First-principles data

WMoS4 in P-6m2 / r²SCAN+rVV10 / net moment: 0.00 μB/atom
Ta9WGa6C2 in #149 / r²SCAN / net moment: 0.00 μB/atom
MgTi2N3 in #71 / GGA-PBEsol / net moment: 0.00 μB/atom
Ca4Ti2Ta3N9 in P2/m / r²SCAN / net moment: 0.00 μB/atom
YReC2 in #194 / r²SCAN / net moment: 0.00 μB/atom
Hg2Ga4GeSiP8 in #6 / HSE / net moment: 0.00 μB/atom
Al2SnS4 in #15 / HSE / net moment: 0.00 μB/atom
Ta4Ru3 in #166 / GGA-PBEsol / net moment: 0.00 μB/atom
Ta2Co2InSb in P-4m2 / r²SCAN+rVV10 / net moment: 0.00 μB/atom
Rb3Y2ScSe3S3 in Cm / r²SCAN / net moment: 0.00 μB/atom
Li2CdZnBi2 in P-4m2 / r²SCAN+rVV10 / net moment: 0.00 μB/atom
tetragonal SrCuO2 / r²SCAN+U / net moment: 0.00 μB/atom
YMgGe in #189 / r²SCAN / net moment: 0.31 μB/atom
Lu4GeAs3 in #221 / r²SCAN / net moment: 0.00 μB/atom
Hg2TlAs2 in #166 / rev-vdW-DF2 / net moment: 0.00 μB/atom
TlTbTe2 in #166 / r²SCAN+rVV10 (remark: 4f moments left out) / net moment: 0.00 μB/atom